KNaTa2O6 in Amm2, No. 38, +3% biaxial strain in the (100) plane by DFT-PBEsol → cell volume per atom 13.1 A^3/atom
Pb4MgS2Se3 in R-3m, No. 166 by DFT-HSE06 → theoretical direct band gap 0.910 eV, direction-averaged hole mass mh (harmonic mean) 0.161 m_0, modulus of rigidity (Hill average) 29.40 GPa, Hill Young's modulus EH 75.09 GPa, C11 89.13 GPa, C12 36.47 GPa
MgLaCu2 in Fm-3m, No. 225 by DFT-PBEsol → crystallographic density Dx 6.142 g cm⁻³, mean NN distance 2.943 Å, unit-cell edge length a 6.797 Å, ⟨d⟩ from the La site to its 8 NNs 2.943 Å
BaZrP2 in P4/nmm, No. 129 by DFT-PBEsol → theoretical VBM–CBM gap 0.00 eV
NaLiTa2S4 in P-3m1, No. 164 by rVV10 → formation energy -1.33 eV per atom
PtAgCuAl in Pmmm, No. 47 by DFT-r2SCAN → first-shell Al bond distance (max.) 2.836 Å
W4Se5O3 in Cm, No. 8 by r2SCAN+D3(BJ) → electron effective mass m* 0.50 m_0
YCdAsO in P4/nmm, No. 129 by MACE-MPA-0 (machine-learned potential) → cell volume per atom 19.1 A^3/atom